DFT results

According to r2SCAN+rVV10, a wurtzite Al0.67Sc0.33N(0001) capacitor with short-circuited Mo(110) electrodes (8 cation planes thick, ordered alloy with zigzag chains of the rarer cation, at -1% biaxial strain, bcc Mo strained to fit the film, abrupt single-domain model, planes counted from the interface that the polarization points away from) (remark: not checked against measurements; the electrode is strained by up to 5.3%) has an average Bader charge of the cations in cation plane 7 of 2.22 e and an average Bader charge of the cations in cation plane 8 of 2.00 e. According to DD-RSH-CAM, Sn incorporated on the Mo sublattice (Sn_{Mo}) in alpha-MoTe2 (remark: this charge state isn't settled) has a nearest-neighbour Sn–Te distance, charge state +1 of 2.87 Å, a Sn off-site displacement, q = +1 of 0.07 Å, a nearest-neighbour Sn–Te distance, charge state 0 of 2.86 Å, a Sn off-site displacement, q = 0 of 0.10 Å, a nearest-neighbour Sn–Te distance, charge state -1 of 2.86 Å and a Sn off-site displacement, q = -1 of 0.11 Å.